Computed values

According to r²SCAN+rVV10, the reaction Si-O + NH3 → Si-NH2 + H-O of one molecule with one Si-O bond in a-SiO_x with x = 1.5 (simulation cell: Si44O66) (attack on Si bonded to 4 O, cleaving one typical 1.61 Å bond to O that bridges 2 Si at 165°) (remark: the glass is a bond-switching model) has a calculated gap of the cell at Γ (before the molecule comes) of 3.02 eV, a calculated gap of the cell at Γ (with the molecule beside it, before it reacts) of 2.76 eV, a calculated gap of the cell at Γ (at the transition state) of 2.97 eV and a calculated gap of the cell at Γ (in the product) of 2.82 eV. At the PBE0-D3(BJ) on r²SCAN+rVV10 geometries level, the reaction Si-O + HBr → Si-Br + H-O of one molecule with one Si-O bond in Si36O75H6 model of amorphous SiO2 with a 1:6 OH-to-Si ratio (one site chosen for a low-lying TS, d(Si–O) = 1.64 Å, ∠Si–O–Si = 125°, 4 O on the attacked Si, 2 Si on the leaving O) (remark: the glass is a bond-switching model; the highest of 2 saddles; a higher saddle may lie on the way) shows a calculated gap of the cell at Γ (at the transition state) of 6.79 eV. According to PBE0-D3(BJ) on r²SCAN+rVV10 geometries, the reaction Si-O + HBr → Si-Br + H-O of one molecule with one Si-O bond in a-HfSiO4 (breaking one 1.6 Å bond picked so that both TS and product lie low in energy, where the target Si has 4 bonds to O and the outgoing O has 2 to Si meeting at 130°) (remark: a learned potential made the glass) has a calculated gap of the cell at Γ (before the molecule comes) of 6.72 eV and a calculated gap of the cell at Γ (with the molecule beside it, before it reacts) of 6.73 eV. At the PBE0-D3(BJ) on r²SCAN+rVV10 geometries level, the reaction Al-N + CH3OH → Al-OCH3 + H-N of one molecule with one Al-N bond in a-AlN (at one representative 1.89 Å Al–N bond, attacked Al coordinated by 4 N, leaving N by 4 Al at 100°, 121° and 122° to that bond) (remark: a learned potential made the glass; the molecule falls apart with no barrier; the attacked bond doesn't fully break) shows a calculated gap of the cell at Γ (in the product) of 4.52 eV.